Computed values

Calculations on a (100) slab of MnAlGe (manganese aluminum germanide) (about 8 Å thick, with Cr for the outermost Mn) with RPBE yield a density of states within about 0.2 eV of the Fermi level of 0.491 states/eV per atom, a spin polarisation near the Fermi level of 9.64 % and a largest spin moment on one atom of 2.925 μB.
With PBE, we obtain for the (112̄0) face of intermetallic CoCu (No. 187) (7.5 Å film) a density of states within about 0.2 eV of the Fermi level of 1.046 states/eV per atom, a spin polarisation near the Fermi level of -70.67 % and a largest spin moment on one atom of 1.836 μB.